First-principles data

hexagonal TmMg<sub>2</sub> (P6<sub>3</sub>/mmc) | r²SCAN | E<sub>form</sub>: -0.07 eV per atom